DFT results

[optB88-vdW//rev-vdW-DF2] H2 on Rh(211) with 2.2 preadsorbed MeCp ligands per nm², 1.78 nm² of surface per periodic cell (remark: the same calculation in rev-vdW-DF2 missed its lab check on clean surfaces; an adsorbed state may be short-lived; it may split as it lands): adsorbate binding energy (negative = attractive) = -0.35 eV
[optB88-vdW//rev-vdW-DF2] SiH4/TaSi2(10-12) (Si termination, CH3 precoverage 7.9 nm⁻²), 1.53 nm² of surface per periodic cell (remark: the same calculation in rev-vdW-DF2 missed its lab check on clean surfaces; the surface itself rearranges; the layer rearranges into a higher form than its reference, and a lower one may exist; it may split as it lands; the layer has a lower arrangement that the search missed): adsorbate binding energy (negative = attractive) = -0.68 eV
[RPBE-D3//r2SCAN+rVV10] InMe3 adsorbed on fluorinated monoclinic ZrO2(001), with 7.5 bridging F per nm², not dissociated, surface concentration 0.93E14 cm-2 (remark: not checked against measurements): electronic adsorption energy ΔE_ads, exothermic negative = -0.68 eV
[r2SCAN+rVV10//rev-vdW-DF2] W(CH3)6 adsorbed on the H-precovered (7.2 nm⁻²), Si-terminated (112) surface of tetragonal WSi2, 1.24 nm² of surface per periodic cell (remark: the same calculation in rev-vdW-DF2 missed its lab check on clean surfaces): adsorbate binding energy (negative = attractive) = -0.68 eV, change in adsorption energy relative to the clean surface (positive = weaker binding) = -0.08 eV
[rev-vdW-DF2] RuO4 on the bare nickel (111) surface, not dissociated, surface concentration 1.20E14 cm-2 (remark: the same calculation in r2SCAN+rVV10 missed its lab check): electronic adsorption energy ΔE_ads, exothermic negative = -3.60 eV
[rev-vdW-DF2] OH on the bare niobium (110) surface, not dissociated, surface concentration 0.81E14 cm-2 (remark: the same calculation in r2SCAN+rVV10 missed its lab check): electronic adsorption energy ΔE_ads, exothermic negative = -5.09 eV
[HSE06-D3//r2SCAN+rVV10] N2H4 adsorbed on Si(110)-(1×1)-H with monolayer H termination of the top Si atoms, not dissociated, surface concentration 0.80E14 cm-2 (remark: not checked against measurements): electronic adsorption energy ΔE_ads, exothermic negative = -0.25 eV
[r2SCAN+rVV10//rev-vdW-DF2] Ni(iPr-amd)2 adsorbed on Al/Ni-terminated NiAl(110) precovered with 8.5 H per nm², 1.64 nm² cell, iPr-amd: N,N'-diisopropylacetamidinate (remark: the same calculation in rev-vdW-DF2 missed its lab check on clean surfaces): adsorbate binding energy (negative = attractive) = -1.57 eV, change in adsorption energy relative to the clean surface (positive = weaker binding) = 0.66 eV
[optB88-vdW//rev-vdW-DF2] CH3CH(CH3)OH(ads) on Mo(110) precovered with cyclopentadienyl (Cp) groups at 2.3 per nm², 1.75 nm² of surface per periodic cell (remark: the same calculation in rev-vdW-DF2 missed its lab check on clean surfaces): adsorbate binding energy (negative = attractive) = -0.88 eV
[ωB97M-V//r2SCAN+rVV10] SiMe3Cl adsorbed on bare anatase TiO2(001), not dissociated, surface concentration 0.78E14 cm-2 (remark: not checked against measurements; the real surface's reconstruction is left out; the surface is metastable, as it has a lower form; at best metastable, as a reacted form is lower in r2SCAN+rVV10): electronic adsorption energy ΔE_ads, exothermic negative = -0.77 eV
[RPBE//rev-vdW-DF2] cyclo[CH2CH2CH2CHCH] on the Al/Cu-terminated η2-CuAl(001) surface (b < c < a setting) (remark: the same calculation in rev-vdW-DF2 missed its lab check): adsorbate binding energy (negative = attractive) = -0.38 eV, E_f (vs. CH4(g), H2(g)) = 4.99 eV
[RPBE-D3//r2SCAN+rVV10] BCl3 adsorbed on α-cristobalite SiO2(101) with 4.9 NH2 per nm², not dissociated, surface concentration 0.61E14 cm-2 (remark: not checked against measurements; the surface is metastable, as it has a lower form): electronic adsorption energy ΔE_ads, exothermic negative = -1.48 eV
[ωB97M-V//r2SCAN+rVV10] Ru(EtCp)2 adsorbed on GaN(0001), with NH2 on three in four of the top Ga atoms and NH3 on the rest, not dissociated, surface concentration 0.95E14 cm-2 (remark: not checked against measurements; the slab has an unscreened polarization field): electronic adsorption energy ΔE_ads, exothermic negative = -0.85 eV
[r2SCAN+rVV10//rev-vdW-DF2] SiH3CH3 adsorbed on Si-terminated MnP-type RhSi(011) (axes b < a < c) precovered with 4.4 CH2CHCH2 per nm², 1.58 nm² of surface per periodic cell (remark: the same calculation in rev-vdW-DF2 missed its lab check on clean surfaces): adsorbate binding energy (negative = attractive) = -0.30 eV
[RPBE-D3//r2SCAN+rVV10] EtOH adsorbed on fluorinated α-Al2O3(1-102), with 8.2 terminal F and 8.2 bridging F per nm², coverage 0.82 per nm², intact (remark: not checked against measurements; the surface is metastable, as it has a lower form; a bond of the surface opens): electronic adsorption energy ΔE_ads, exothermic negative = -1.95 eV
[ωB97M-V//r2SCAN+rVV10] TaCl5 adsorbed on hydroxylated wurtzite ZnO(0001), with 5.6 bridging OH per nm², coverage 0.92 per nm², intact (remark: not checked against measurements; the slab has an unscreened polarization field; at best metastable, as a reacted form is lower in r2SCAN+rVV10; a bond of the surface opens): electronic adsorption energy ΔE_ads, exothermic negative = -4.27 eV
[RPBE//rev-vdW-DF2] cyclo[CH(SiH3)CHCHCHCH] adsorbed on Si-terminated ZrSi2(021) (axes c < a < b) (remark: the same calculation in rev-vdW-DF2 missed its lab check): adsorbate binding energy (negative = attractive) = -0.01 eV, formation energy w.r.t. SiH4(g) + CH4(g) + H2(g) = 6.66 eV
[RPBE//rev-vdW-DF2] atomic I adsorbed on Si-terminated tetragonal MoSi2(112) precovered with 2.4 (CH3)3CN per nm², 1.65 nm² of surface per periodic cell (remark: the same calculation in rev-vdW-DF2 missed its lab check on clean surfaces): adsorbate binding energy (negative = attractive) = -1.73 eV
[optB88-vdW//rev-vdW-DF2] Co(CO)3(NO) on Al/Co-terminated CoAl(110) with 3.3 preadsorbed C2H5 per nm², 0.91 nm² of surface per periodic cell (remark: the same calculation in rev-vdW-DF2 missed its lab check on clean surfaces): adsorbate binding energy (negative = attractive) = -3.28 eV
[optB88-vdW//rev-vdW-DF2] RuCl2(CO)3 adsorbed on Ru/Si-terminated CsCl-type RuSi(110) precovered with 6.2 CH3 per nm², 0.97 nm² cell (remark: the same calculation in rev-vdW-DF2 missed its lab check on clean surfaces; the surface itself rearranges; the layer rearranges into a higher form than its reference, and a lower one may exist; an adsorbed state may be short-lived): adsorbate binding energy (negative = attractive) = -1.70 eV, change in adsorption energy relative to the clean surface (positive = weaker binding) = 1.40 eV
[r2SCAN+rVV10] MeOH adsorbed on bare β-Si3N4(10-10), not dissociated, surface concentration 0.76E14 cm-2 (remark: not checked against measurements): electronic adsorption energy ΔE_ads, exothermic negative = -1.91 eV
[RPBE//rev-vdW-DF2] Ir(MeCp)(chd) adsorbed on Ir(211) precovered with 1.6 (MeCp) per nm², 1.82 nm² cell, chd: 1,3-cyclohexadiene (remark: the same calculation in rev-vdW-DF2 missed its lab check on clean surfaces; an adsorbate's ring lies on the surface, and has nearly left its metal): adsorbate binding energy (negative = attractive) = 1.12 eV
[rev-vdW-DF2] Co(iPr-amd)2 adsorbed on Si-terminated CoSi2(111) precovered with 2.0 N(CH3)2 per nm², 1.49 nm² cell, iPr-amd: N,N'-diisopropylacetamidinate (remark: this method missed its lab check on clean surfaces): adsorbate binding energy (negative = attractive) = -1.37 eV
[HSE06-D3//r2SCAN+rVV10] SF6 on hydroxylated β-Ga2O3(010) (5.8 terminal and 5.8 bridging OH per nm²), not dissociated, surface concentration 0.73E14 cm-2 (remark: not checked against measurements): electronic adsorption energy ΔE_ads, exothermic negative = -0.29 eV
[r2SCAN+rVV10] SiH2Cl2 adsorbed on hydroxylated tetragonal SrTiO3(001), SrO-ended, with 3.3 OH that bridge two Sr and 3.3 lattice OH per nm², coverage 0.83 per nm², intact (remark: not checked against measurements; partly dissociated, with a bond stretched by over 18%; the real surface's reconstruction is left out; the surface is metastable, as it has a lower form; at best metastable, as a reacted form is lower in r2SCAN+rVV10; a bond of the surface opens): electronic adsorption energy ΔE_ads, exothermic negative = -2.62 eV
[r2SCAN+rVV10//rev-vdW-DF2] SiI3OC(CH3)(CHC(CH3)(O)) adsorbed on Ni/Si-terminated NiSi(010) (axes b < a < c) (remark: the same calculation in rev-vdW-DF2 missed its lab check; a lower, chelated state may have been missed): adsorbate binding energy (negative = attractive) = -3.32 eV, formation energy relative to CH4(g), H2O(g), SiH4(g), HI(g) and H2(g) = 0.17 eV
[RPBE//rev-vdW-DF2] atomic I adsorbed on Ni-terminated δ-Ni2Si(100) (axes b < a < c) precovered with 5.7 I per nm², 1.05 nm² cell (remark: the same calculation in rev-vdW-DF2 missed its lab check on clean surfaces): adsorbate binding energy (negative = attractive) = -1.14 eV, change in adsorption energy relative to the clean surface (positive = weaker binding) = 1.39 eV
[r2SCAN+rVV10] NH2 adsorbed on bare IrO2(110), coverage 0.83 per nm², intact (remark: this method missed its lab check; the thin slab distorts): electronic adsorption energy ΔE_ads, exothermic negative = -3.26 eV
[HSE06-D3//r2SCAN+rVV10] CoCp(CO)2 adsorbed on Si0.5Ge0.5(100), with OH on each dimer's Si and H on its Ge, on alternate sides of the row, not dissociated, surface concentration 0.82E14 cm-2 (remark: not checked against measurements; one random arrangement of the alloy): electronic adsorption energy ΔE_ads, exothermic negative = -0.71 eV
[RPBE//rev-vdW-DF2] AlI3 adsorbed on Al-terminated Al3Ta(110) precovered with 3.6 N(CH3)2 per nm², 1.4 nm² cell (remark: the same calculation in rev-vdW-DF2 missed its lab check on clean surfaces; the layer rearranges into a higher form than its reference, and a lower one may exist; it may split as it lands): adsorbate binding energy (negative = attractive) = 0.78 eV, change in adsorption energy relative to the clean surface (positive = weaker binding) = 2.35 eV
[r2SCAN+rVV10//rev-vdW-DF2] H2 adsorbed on Si-terminated PtSi(011) (axes b < a < c) precovered with 5.1 CH3 per nm², 1.58 nm² of surface per periodic cell (remark: the same calculation in rev-vdW-DF2 missed its lab check on clean surfaces): adsorbate binding energy (negative = attractive) = -0.04 eV
[rev-vdW-DF2] atomically adsorbed chlorine on C-covered Mo3Si(110) (Si-terminated, initial C coverage 8.9 per nm²), 1.35 nm² of surface per periodic cell (remark: this method missed its lab check on clean surfaces; the surface itself rearranges; may include a further rebuilding of the surface): adsorbate binding energy (negative = attractive) = -3.68 eV, change in adsorption energy relative to the clean surface (positive = weaker binding) = -0.34 eV